{"formula": "Au5In3", "sg": "Cmcm", "case": "lead substitutional on indium (Pb_In) (7-fold site), 1 in every 12 substituted", "xc": "MS1", "density of states within about 0.4 eV of the Fermi level [states/eV per atom]": 0.310}
{"formula": "MgLa2GeO6", "sg": "R-3", "case": "Cu substituting for Mg, 1 in 4", "xc": "r2SCAN", "remark": "doubtful: the run may have ended in a false, metastable or unconverged electronic or spin state", "largest spin moment on one atom [μB]": 0.677}
{"formula": "Na2MnSiSe4", "sg": "P-4", "case": "neutral vacant sodium site (Va_Na) (site 1 of 3), simulation box of 32 atoms", "xc": "HSE06", "calculated widest gap near the Fermi level [eV]": 2.640, "calculated gap between filled and empty levels [eV]": 0.000, "net spin moment of the cell [μB]": 1, "largest spin moment on one atom [μB]": 4.487}
{"formula": "YMn2Ge2", "sg": "I4/mmm", "case": "neutral Y interstitial, 25-atom cell", "xc": "PBEsol", "density of states within about 0.4 eV of the Fermi level [states/eV per atom]": 0.656, "spin polarisation near the Fermi level [%]": -20.49, "net spin moment of the cell [μB]": 16.84, "largest spin moment on one atom [μB]": 1.763}
{"formula": "Sr3Ta4O12", "sg": "Im-3", "case": "neutral vacant oxygen site (Va_O), 38-atom supercell, elemental reference states", "xc": "SevenNet-0 (machine-learned potential)", "remark": "doubtful", "formation energy [eV]": 6.4}
{"formula": "ordered Fr2KI1.5Cl1.5", "sg": "P-3m1", "xc": "HSE06", "formation energy [eV/atom]": -1.8}
{"formula": "KHSe3", "sg": "P-1", "case": "(001) surface, 6.3 Å film", "xc": "PBEsol", "ionization potential [eV]": 5.0}
{"formula": "Hf4AlC2Se", "sg": "P-6m2", "case": "(11-20) surface, 8.3 Å film", "xc": "LDA", "remark": "doubtful: it includes the strain energy of another functional's geometry", "surface energy [J/m2]": 2.5}
{"formula": "MgB2F8", "sg": "C2/m", "case": "neutral vacant boron site (Va_B), simulation box of 33 atoms", "xc": "r²SCAN+D4", "net spin moment of the cell [μB]": 1, "largest spin moment on one atom [μB]": 0.501}
{"formula": "AgCuInGaSe4", "sg": "I-4", "case": "zinc substitutional on copper (Zn_Cu), 1 in every 4 substituted", "xc": "r2SCAN", "substitution energy [eV]": 0.1}
{"formula": "La2Pd4InSi3", "sg": "P-4m2", "case": "neutral vacant lanthanum site (Va_La), 30-atom supercell, elemental reference states", "xc": "r²SCAN+SOC", "remark": "doubtful: it includes the strain energy of another functional's geometry", "formation energy [eV]": 4.4}
{"formula": "ZrSiP2", "sg": "Pm", "xc": "PBEsol", "formation energy [eV/atom]": -0.9}
{"formula": "La6Au3Cd2Cu10Sn9", "sg": "C2", "case": "two dopants in close proximity", "xc": "PET-OMAD-S (machine-learned potential)", "interaction energy of the pair (negative for attraction) [eV]": -0.177}
{"formula": "MgHfZrPd(110) slab", "sg": "P4mm", "case": "t_film = 9.2 Å", "xc": "r2SCAN", "work function [eV]": 3.9}
{"formula": "Ba2In3Bi2", "case": "(100) film, about 12 Å thick (on the ordered crystal's own axes)", "xc": "HSE06", "calculated band gap [eV]": 0.0}
{"formula": "Ag4CuPd5", "sg": "Amm2", "xc": "SevenNet-0 (machine-learned potential)", "shear modulus (Hill average) [GPa]": 30.29, "Young's modulus (Hill average) [GPa]": 83.87, "highest zone-centre vibration of the computed cell [cm⁻¹]": 182.4, "energy of mixing from Ag2Cu3 and Ag2Pd3 in the I4/mmm structure [meV/atom]": -30.89, "Poisson's ratio (Hill average)": 0.384, "longitudinal speed of sound in a polycrystal [km/s]": 3.894}